## tetragonal Sc-Zr-Co-Zn compound ScZrCoZn (P4mm), under +3% shear between [001] and [100]
r2SCAN results
mean distance to the closest neighbouring atom: 2.761 Å
min. Zn–1NN distance: 2.844 Å
longest center-to-vertex distance in the Zn coordination polyhedron: 3.314 Å

## trigonal hafnium platinum selenide Hf3PtSe8 (P-3m1)
HSE06+D3(BJ) results
calculated min. direct gap: 1.484 eV
G_H: 33.86 GPa
Hill-averaged Young's modulus: 82.12 GPa
elastic stiffness coefficient c11: 144.7 GPa
elastic stiffness coefficient c12: 31.40 GPa
elastic stiffness coefficient c13: 16.89 GPa

## tetragonal Mo-Rh-Cu compound Mo3Rh2Cu3 (P-4m2)
rev-vdW-DF2 results
D(E) averaged from about 0.2 eV below to about 0.2 eV above E_F: 0.766 states/eV per atom

## tetragonal sodium silver iodide NaAg4I5 (I4/mmm)
PET-OMat-S (machine-learned potential) results
elastic stiffness coefficient c44: 9.46 GPa
Poisson's ratio ν_H in the Hill approximation: 0.342
polycrystalline P-wave velocity: 2.622 km s⁻¹
aggregate shear-wave velocity V_S: 1.285 km s⁻¹
Debye characteristic temperature from elastic data: 138.2 K

## cubic silver tin antimonide AgSnSb (F-43m), uniaxial strain ε = +1.5% along [001]
PET-OMat-S+D3(BJ) (machine-learned potential) results
lowest q = 0 optical phonon frequency ν_opt (minus sign if imaginary): 64.49 cm-1

## monoclinic magnesium cadmium mercury selenide Mg2CdHgSe4 (Pm), (100) plane strained biaxially by +1.5%
PBEsol results
lowest q = 0 optical phonon frequency ν_opt (minus sign if imaginary): 22.06 cm-1

## V4C2PS (P-6m2)
r2SCAN+SOC results
ΔE_f: -0.8 eV atom⁻¹

## rhombohedral sodium indium rhodium chloride Na2InRhCl6 (R3)
optB88-vdW results
largest on-site spin moment: 1.641 μ_B